DFT results

Compound	Theory	Remark	Theoretical E_g of the dielectric [eV]
amorphous Si0.6Zr0.4O2 on 4H-SiC	dielectric-dependent PBE0	a learned potential made the glass	7.749
a-La0.6Ga0.4O1.5/GaN stack	dielectric-dependent PBE0	a learned potential made the glass	5.360
a-Zn0.7Hf0.3O1.3/4H-SiC stack	dielectric-dependent PBE0	a learned potential made the glass	4.273
a-SiO1.22N0.52/MoS2 monolayer stack	dielectric-dependent PBE0	a learned potential made the glass; this method failed its lab check	6.574
a-Mg0.6Ti0.4O1.4/Si stack	dielectric-dependent PBE0	a learned potential made the glass; this method failed its lab check	5.853
a-Zr0.9Nb0.1O1.49N0.37/SiGe stack	dielectric-dependent PBE0	a learned potential made the glass; this method failed its lab check	3.948
a-Al0.9Mg0.1O1.24N0.14/GaN stack	dielectric-dependent PBE0	a learned potential made the glass	6.461
a-Sr0.8B0.2O1.1/GaN stack	dielectric-dependent PBE0	a learned potential made the glass	5.118
a-Al0.8Sc0.2O1.5/Ge stack	dielectric-dependent PBE0	a learned potential made the glass; this method failed its lab check	6.982
a-La0.8Sr0.2O1.4/4H-SiC stack	dielectric-dependent PBE0	a learned potential made the glass	4.932
a-Dy0.7Ga0.3O1.5/4H-SiC stack	dielectric-dependent PBE0	a learned potential made the glass; 4f levels left out	5.471
a-Mg0.6Ga0.4O1.2/WSe2 monolayer stack	dielectric-dependent PBE0	a learned potential made the glass; this method failed its lab check	5.315
a-Al0.5Ti0.5O1.27N0.32/GaN stack	dielectric-dependent PBE0	a learned potential made the glass	4.297
amorphous P0.7Al0.3O2.2 on GaSb	dielectric-dependent PBE0	a learned potential made the glass; this method failed its lab check	9.143
a-Ta0.6Hf0.4O2.3/4H-SiC stack	dielectric-dependent PBE0	a learned potential made the glass	5.631
a-Ti0.7Zr0.3O2/InSb stack	dielectric-dependent PBE0	a learned potential made the glass; this method failed its lab check	4.610
a-Mg0.5Nd0.5O0.91N0.23/GaSb stack	dielectric-dependent PBE0	a learned potential made the glass; this method failed its lab check; 4f levels left out	3.464
a-HfSiO4/4H-SiC stack	dielectric-dependent PBE0	a learned potential made the glass	7.560
a-Ta0.8Si0.2O2.4/Ga2AsSb stack	dielectric-dependent PBE0	a learned potential made the glass; this method failed its lab check	6.054
a-Dy0.6Er0.4O1.5/4H-SiC stack	dielectric-dependent PBE0	a learned potential made the glass; 4f levels left out	5.582
a-Nb0.7Hf0.3O2.35/4H-SiC stack	dielectric-dependent PBE0	a learned potential made the glass	5.541
amorphous Ta0.8Zr0.2O2.4 on GaN	dielectric-dependent PBE0	a learned potential made the glass	5.563
a-Si0.9Ti0.1O1.71N0.19/4H-SiC stack	dielectric-dependent PBE0	a learned potential made the glass	7.402
amorphous Si0.7Hf0.3O2 on GaN	dielectric-dependent PBE0	a learned potential made the glass	8.446
amorphous Ge0.7Ta0.3O2.15 on Ge	dielectric-dependent PBE0	a learned potential made the glass; this method failed its lab check	6.829
a-Al0.8Ga0.2O1.5/MoSe2 monolayer stack	dielectric-dependent PBE0	a learned potential made the glass; this method failed its lab check	6.601
a-Dy0.8Si0.2O1.6/SiGe stack	dielectric-dependent PBE0	a learned potential made the glass; this method failed its lab check; 4f levels left out	6.121
a-Sr0.8Y0.2O1.1/GaN stack	dielectric-dependent PBE0	a learned potential made the glass	4.450
amorphous AlYO3 on GaN	dielectric-dependent PBE0	a learned potential made the glass	6.418
a-La0.9Si0.1O1.55/GaN stack	dielectric-dependent PBE0	a learned potential made the glass	5.438
a-Y0.7Nb0.3O1.8/4H-SiC stack	dielectric-dependent PBE0	a learned potential made the glass	5.414
a-Ga0.8Al0.2O0.91N0.39/4H-SiC stack	dielectric-dependent PBE0	a learned potential made the glass	3.908